DFT results

orthorhombic AgPb₂Nb₃O₁₀ in Imm2
functional: HSEsol
mean atomic volume: 13.6 Å^3/atom

Ti8O15 in P-1
functional: r2SCAN+U
enthalpy of formation: -3.27 eV atom⁻¹
experiment: formation enthalpy = -7105 kJ/mol (298 K)